Simulation summary

crystal	space group	case	theory	remark	substitution energy E_sub [eV]
cubic Laves phase CaIr2	-	nickel-for-iridium substitution, 1 in 16	DFT (PBEsol)	-	0.07
Si2CGe	P3m1	arsenic-for-germanium substitution, 1 in 9	DFT-LDA	doubtful: it includes the strain energy of another functional's geometry	0.07
HfZr3N4	P-6m2	carbon-for-nitrogen substitution (next to 3 Hf and 3 Zr), 1 in 16	SevenNet-0 (machine-learned potential)	-	1.66
GePtS2Se2	-	chlorine-for-selenium substitution in a sheet, 1 in 12	DFT (PBEsol)	doubtful	0.17